First-principles data

Q: What does r²SCAN+rVV10 on rev-vdW-DF2 geometries give for an ordered monolayer of the phosphonic acid C4H11O3P (R-PO(OH)2 → RPO3* + H2, R = butyl) on bare NiAl(110) (remark: this kind of calculation missed its lab check; at one density or more, the molecules pull a cation off the surface, and may etch it)?
A: The preferred areal density based on per-molecule energy (3.46 versus 4.33) is 3.46 molecules/nm².